First-principles data

formula  symmetry  case  functional  largest long-lived d-shell local moment in the paramagnetic state [Bohr magnetons]  maximum instantaneous local moment of a d shell [Bohr magnetons]
RbMnP (rubidium manganese phosphide)  P4/nmm, #129  -  PBEsol+DMFT  2.246  2.813
Sc2CoGa intermetallic  P4/mmm, #123  aluminum substituting for cobalt, 1 of 8 replaced  PBEsol+DMFT  0.582  1.532